Simulation summary

According to DFT (r2SCAN), Bh PtCo in P-6m2 has a shear modulus μ of 95 GPa and a Young modulus of 252 GPa. In the lab, PtCo (phase not stated) shows a Young's modulus of 196.13 GPa (tempered after quenching, partly ordered).
According to DFT (r2SCAN), VRuYO6 in P-1 has a maximum local magnetic moment of 0.67 Bohr magnetons and a saturation magnetisation μ_0M_s of 0.00 T.
According to r²SCAN+rVV10, Bi (bismuth) in C2/m has a magnetic moment per atom of 0.00 μ_B/atom.
According to r²SCAN+U, GaMnBO5 in P2_1/c has a magnetic moment per atom of 0.00 μ_B/atom.
According to r²SCAN+rVV10, Mn2CrSbS6 in P-1 has a cell volume per atom of 20.1 Å³/atom.
According to DFT (r2SCAN), TaIr3O8 in Immm has a cell volume per atom of 11.0 Å³/atom.
According to DFT (r2SCAN), GaRhFe6N2 in R-3m (remark: the magnetic order is undecided) has a magnetic moment per atom of 1.64 μ_B/atom.
According to hybrid DFT (HSE06), Rb6As2TeSe3S4 in P-1 has a cell volume per atom of 35.4 Å³/atom.
At the DFT (r2SCAN) level, HfGaN in Cccm shows a magnetic moment per atom of 0.00 μ_B/atom.
At the DFT (PBEsol) level, a (10-11) slab of Ni3Co3C in P31m shows a surface energy per unit area of 2.53 J/m².
At the DFT (r2SCAN) level, TiTl4O4 in I-4 shows a magnetic moment per atom of 0.00 μ_B/atom.
At the r²SCAN+U level, RuTi2InO5 in Pmma shows a formation energy per atom of -2.46 eV/atom.